Calculated properties

hcp Al in P63/mmc, +1.6% uniaxial strain along [0001], other dimensions held by vdW-DF2 (remark: doubtful) -> total energy per atom referenced to zero strain 1.020 meV per atom
BeGaAlSe4 in I-4, +1.6% biaxial strain in the (001) plane, other dimensions held by WC -> total energy per atom referenced to zero strain 3.538 meV per atom, average of the two in-plane principal stresses (tension taken as positive) 1.678 GPa
GaAl2PAs2 in I-4m2, +1% [001] uniaxial strain by GFN1-xTB (tight binding) -> total energy per atom referenced to zero strain 0.396 meV per atom, longitudinal stress in uniaxial tension (+) or compression (−) 0.578 GPa
CsVOBrCl3 in P1, +2% biaxial strain in the (100) plane by OFR2 -> total energy per atom referenced to zero strain 0.882 meV per atom, average of the two in-plane principal stresses (tension taken as positive) 0.295 GPa
Ba3Zr2PbO9 in P-3m1, (0001)-plane biaxial strain: -2.25%, cell clamped out of plane by DFT (PBEsol) -> total energy per atom referenced to zero strain 17.42 meV per atom, average of the two in-plane principal stresses (tension taken as positive) -8.765 GPa
Be2SnSiAs4 in I-4, biaxial ε_∥ = -0.8%, (110) plane by vdW-DF-cx -> total energy per atom referenced to zero strain 1.365 meV per atom, average of the two in-plane principal stresses (tension taken as positive) -1.302 GPa
MgSe2 in R-3m, (0001)-plane biaxial strain: +3.6%, cell clamped out of plane by DFT (r2SCAN) -> total energy per atom referenced to zero strain 19.91 meV per atom, average of the two in-plane principal stresses (tension taken as positive) 3.301 GPa
InAl5As3Sb3 in P3m1, biaxial ε_∥ = -1.5%, (11-20) plane by DFT (LDA) -> total energy per atom referenced to zero strain 4.716 meV per atom, average of the two in-plane principal stresses (tension taken as positive) -1.944 GPa